| compound | space group | case | functional | computed energy band gap [eV] | lab value |
|---|---|---|---|---|---|
| rhombohedral NbO2 | R3m | - | HISS | 0.00 | NbO2 (I41/a): band gap 0.88 eV |
| tetragonal La6Zn4AlSn | I4/mmm | - | GGA-PBEsol | 0.00 | - |
| K2AlH5 | P4/mmm | - | GW (G0W0@r2SCAN) | 4.81 | - |
| Pb3ZnSTe2Se | Pm | -1.2% uniaxial strain along [001] | GGA-PBEsol | 0.47 | - |